Within SevenNet-0 (machine-learned potential), Ta$_2$Ag$_2$MgBaO$_8$ (P$\bar{3}$) is found to have an elastic constant C$_{44}$ of 21.12 GPa, an isotropic Poisson ratio (VRH) of 0.393, a longitudinal sound velocity v$_l$ (polycrystalline) of 3.798 km s⁻¹, a speed of sound (shear waves, polycrystal) of 1.595 km s⁻¹ and a Θ$_D$ (elastic) of 216.0 K. Ir$_2$Pd$_3$PtFe$_2$ (Pmmm) (at the lattice parameters of Fe$_2$PtPd$_3$Ni$_2$) was studied in PBEsol+DMFT, where its highest long-lived on-site d-electron moment in the paramagnetic (PM) phase equals 2.507 Bohr magnetons and its maximum instantaneous local moment of a d shell equals 2.766 Bohr magnetons.